Simulation summary

a shorted capacitor of wurtzite Al0.86B0.14N (0001) between Ti-ended TiN(111) electrodes, 8 cation planes thick, ordered alloy with zigzag chains of the rarer cation, rock-salt TiN strained to fit the film, single domain / PBEsol on r2SCAN+rVV10 geometries (remark: not checked against measurements; an interface reacted) / out-of-plane electric field E_z inside the film (negative if antiparallel to P) 2.3 MV/cm